1. Nb$_{8}$CN$_{7}$ [C2/m]: optB88-vdW (remark: doubtful: it includes the strain energy of another functional's geometry) formation energy -1.42 eV per atom
2. ordered WGe$_{0.5}$Si$_{1.5}$ [Amm2], uniaxial [100] strain of +2%: MACE-MPA-0 (machine-learned potential) volume 14.1 Å³ per atom
3. MnFe$_{2}$Pd$_{2}$Ni$_{7}$ [Pmm2], under uniaxial strain of +1.6% in the [010] direction, other dimensions fixed: GGA-PBE density of states within about 0.4 eV of the Fermi level 0.841 states/eV per atom, spin polarisation near the Fermi level -45.90 %, largest spin moment on one atom 3.519 μB, energy relative to the unstrained cell 2.405 meV/atom, uniaxial stress, positive in tension 3.953 GPa
4. BiSb$_{3}$Te$_{6}$, two-dimensional structure: GGA-PBE lattice constant a 4.338 Å, lattice constant b 7.533 Å, mean distance to the nearest neighbour 3.044 Å, height between the outermost atoms 7.474 Å